Calculated properties

- Ir2Co2PtAl5 (#12): HSE06 hybrid DFT electronic density of states near the Fermi level (within about 0.4 eV) 0.247 states/eV per atom
- W2MoSiC4 (#156): r2SCAN meta-GGA electronic density of states near the Fermi level (within about 0.4 eV) 0.485 states/eV per atom
- Pt2Ni2GeSi (P4mm), neutral Ge-on-Ni antisite, 24-atom cell: r2SCAN meta-GGA electronic density of states near the Fermi level (within about 0.4 eV) 0.390 states/eV per atom
- Sc3Hf3MnSe2 (#189): r2SCAN+rVV10 electronic density of states near the Fermi level (within about 0.4 eV) 0.932 states/eV per atom
- ordered Sn0.6Si0.2Ge0.2 (#74): HSE06 hybrid DFT electronic density of states near the Fermi level (within about 0.4 eV) 0.049 states/eV per atom, excess enthalpy over a mechanical mixture of Imma Sn3Si2 and Imma Sn3Ge2 4.388 meV per atom
- Ta6TiC7 (R-3m): DFT (PBEsol) electronic density of states near the Fermi level (within about 0.4 eV) 0.304 states/eV per atom, arithmetic mean of the Voigt and Reuss shear moduli 229.9 GPa, Hill-averaged Young's modulus 560.1 GPa, elastic stiffness constant C11 627.8 GPa, elastic stiffness constant C12 164.2 GPa, elastic stiffness constant C13 204.5 GPa
- Ti5Nb5Mo2 (C2/m): HSE06 hybrid DFT electronic density of states near the Fermi level (within about 0.4 eV) 1.037 states/eV per atom
- MgCrFe2B4 (#47), C at the B position (3-fold site), 1 out of 16: DFT (PBEsol) electronic density of states near the Fermi level (within about 0.4 eV) 0.499 states/eV per atom, spin polarization near E_F -4.66 %, total spin moment per cell 8.241 Bohr magnetons, largest local spin magnetic moment μ_spin 1.096 Bohr magnetons
- Sc4CoAl3 (P4/mmm): vdW-DF2 electronic density of states near the Fermi level (within about 0.4 eV) 0.512 states/eV per atom, spin polarization near E_F 9.53 %, largest local spin magnetic moment μ_spin 0.925 Bohr magnetons
- TaW2MoS8 (#1): DFT-LDA electronic density of states near the Fermi level (within about 0.4 eV) 0.264 states/eV per atom
- LaHfCo10 (#47), neutral Co vacancy (site 2 of 5), 24-atom supercell: r2SCAN meta-GGA electronic density of states near the Fermi level (within about 0.4 eV) 0.893 states/eV per atom, spin polarization near E_F -60.24 %, total spin moment per cell 28.41 Bohr magnetons, largest local spin magnetic moment μ_spin 1.814 Bohr magnetons
- Ti3Pd5 (#123): TPSS electronic density of states near the Fermi level (within about 0.4 eV) 0.786 states/eV per atom